Computed values

- antiferrodistortive TiSrO3, platinum atom occupying a titanium lattice site (Pt_Ti), charge -1, spin 1/2, about C1 symmetry, nucleus: Ti with 6 O at 1.79 to 2.03 Å, 3.93 Å from the atom with the most spin: DD-PBE0 on HSE06 geometries (remark: not checked against measurements; some of the distortion may be the host's own) ⁴⁷Ti QCC -26.6 MHz